amorphous SiO2 surface with 4.1 OH groups per nm², band of the symmetric N-C stretch of CH3 bonded to N (2 modes per cell) at the reacting site before the step O-H* + O-Hf(C5H5)(NMe2)2* → (O)2Hf(C5H5)(NMe2)* + HNMe2 (earlier: HfCp(NMe2)3 binds at O-H and loses NMe2 as HNMe2), 1.5 nm² cell by r2SCAN+rVV10 (remark: such values missed their lab check in r2SCAN+rVV10; one small patch, and a learned potential made the glass) -> harmonic wavenumber (intensity-weighted mean) 943 cm-1, harmonic wavenumber with D in place of H 821 cm-1